Ba6AgAu2P in R3, #146 | r2SCAN | volume: 44.7 Å³ per atom
Sr5PtIn2 in Pbam, #55 | r2SCAN | plasma frequency: 2.08 eV | rms Fermi velocity: 3.70 ×10⁵ m/s | resistivity times mean free path: 48.5 ×10⁻¹⁶ Ω m² | lowest plasma frequency: 1.38 eV | highest plasma frequency: 3.02 eV | resistivity times mean free path along best axis: 27.5 ×10⁻¹⁶ Ω m²
RhVSe4 in Pmn21, #31 | HSE06 | sizes of the largest moments within atomic spheres (V): 1.17 μB | sizes of the largest moments within atomic spheres (Se): 0.18 μB
Cu2AuAlSe4 in I-42m, #121 | r2SCAN | resistivity times mean free path along worst axis: 21.4 ×10⁻¹⁶ Ω m²
CaEu2V2O8 in R-3m, #166 | r2SCAN shifted to the HSE06 gap | calculated onset above band gap: 0.06 eV | onset of direct absorption at 10 per μm: 1.75 eV | direct absorption at 589 nm: 45 per μm | efficiency of an ideal solar cell 0.5 μm thick by direct absorption: 25.3 %
NaTbSiS4 in P21/m, #11 | r2SCAN (remark: 4f levels left out) | calculated least direct gap: 2.97 eV
NiCu6 in R-3m, #166 | r2SCAN | formation energy: 0.05 eV per atom
Mg2Ni2RhO6 in C2/m | r2SCAN+U | formation energy: -1.77 eV per atom
Pt2AgB2 in I4/mmm | r2SCAN | mean Bader basin volume (Pt): 18.1 Å³ | mean Bader basin volume (Ag): 16.2 Å³ | mean Bader basin volume (B): 5.7 Å³
CaLa3Ga4 in P4/mmm | r2SCAN | reflectance (450 nm): 66 % | reflectance (550 nm): 67 % | reflectance (633 nm): 63 % | reflectance (650 nm): 62 %
CsAg2YBr6 in R3 | HSE06 | calculated least direct gap: 3.30 eV | calculated band gap with spin-orbit coupling: 3.16 eV
Au4InSb2 in P-1, #2 | r2SCAN | calculated band gap with spin-orbit coupling: 0.00 eV
Rb2PrSmSe4 in P2/m, #10 | r2SCAN+rVV10 | volume: 32.0 Å³ per atom
Ca6RhGa2 in P-62m | r2SCAN | colour CIELAB (L*): 84 | colour CIELAB (a*): -2 | colour CIELAB (b*): 11 | colour CIELAB (C*): 11
HfZr2C2 in Immm | r2SCAN | unscreened plasma energy of free electrons: 4.10 eV | least unscreened plasma energy over polarisations: 3.10 eV | lowest plasmon: 18.81 eV | sunlight absorbed by an opaque piece: 52 % | daylight through a 10 nm film: 37 % | width of hyperbolic range: 0.00 eV
SrRu2Al2B in P4/mmm | r2SCAN | plasma frequency: 3.87 eV | rms Fermi velocity: 5.13 ×10⁵ m/s | resistivity times mean free path: 17.3 ×10⁻¹⁶ Ω m² | lowest plasma frequency: 3.74 eV | highest plasma frequency: 3.93 eV | resistivity times mean free path along best axis: 16.5 ×10⁻¹⁶ Ω m²